Calculated properties

Q: What does WC give for YGaO3 (P3m1)?
A: The calculated minimum direct band gap is 1.403 eV.